First-principles data

Cd2STe [Pmc21], (010) surface, 15.0 Å film; SevenNet-0+D3(BJ) (machine-learned potential); specific surface energy: 0.4 J/m2
AuAg4, slab cut parallel to the (10-11) plane, about 10 Å thick ({733} on the underlying cubic axes); PBEsol; unit cell dimension a: 2.858 angstrom; unit-cell edge length b: 23.67 angstrom; average nearest-neighbor distance ⟨dNN⟩: 2.804 angstrom; vertical distance between the top and bottom atoms: 9.075 angstrom
hexagonal CaCuBi [P-62m]; PET-MAD-S 1.6 (machine-learned potential); V/N: 24 Å^3/atom
orthorhombic ScAg2Zn (0 1 0) [Cmcm], 10.2 Å film; PBEsol; vacuum work function: 3.5 eV
orthorhombic SrPd2SnAs [Fmm2]; PBEsol; density of electronic states g(E) within roughly 0.4 eV on either side of the Fermi level: 0.464 states/eV per atom
monoclinic PtTa2S6 [C2/m], bromine at the sulfur position (Br_{S}) (site 2 of 3), 1 in 18; vdW-DF-cx; density of electronic states g(E) within roughly 0.4 eV on either side of the Fermi level: 0.148 states/eV per atom
tetragonal Y5PtSe4 (1 0 0) [I4/mmm], 6.0 Å film; r2SCAN (remark: doubtful); density of electronic states g(E) within roughly 0.2 eV on either side of the Fermi level: 0.653 states/eV per atom
orthorhombic Na2AgAsS4 [Pmn21]; revTPSS (remark: doubtful); imaginary part of the refractive index at 589 nm: 0.092
orthorhombic CaRu2Ga3 (1 1 0) [Cmcm], 12.1 Å film; PBEsol; vacuum work function: 3.8 eV
tetragonal Mg5Ga4Al4 (1 0 0) [I4/m], 7.7 Å film; BEEF-vdW (remark: doubtful: it includes the strain energy of another functional's geometry); specific surface energy: 0.9 J/m2
monoclinic BaSrHf2O6 [Pm]; SCAN (remark: doubtful: it includes the strain energy of another functional's geometry); formation energy: -3.5 eV atom⁻¹
hexagonal IrNi5 (10-10) [P-62m], 7.5 Å film; HSE06; computed VBM–CBM gap: 0.0 eV
orthorhombic Au4InSn2 [Pbam], platinum at the gold position (Pt_{Au}) (next to 2 Au, 2 In and 3 Sn), 1 in 16; PBEsol; energy of substitution: -0.4 eV
rhombohedral BiNiF6 [R-3]; HSE06 (remark: doubtful); spin polarization near the Fermi level: -12.70 %
rhombohedral Zn7S6Se [R3m]; r2SCAN+D3(BJ)-ATM; computed largest energy gap near the Fermi level: 2.238 eV; computed energy separation between the highest filled and lowest empty states: 2.238 eV
monoclinic In3GaAl3P7 [Cm], neutral vacancy on the phosphorus sublattice (V_{P}) (site 1 of 7), 42-atom cell; r2SCAN; mean outward relaxation of the nearest neighbours around the defect: -0.166 angstrom; maximum displacement of a host atom from its unrelaxed position: 0.757 angstrom